DFT results

TPSS predicts that MgZnCd2O4 (Amm2) (remark: doubtful: it includes the strain energy of another functional's geometry) has an enthalpy of mixing ΔH_mix from the Amm2 end members MgZn3O4 and MgCd3O4 of 4.302 meV per atom.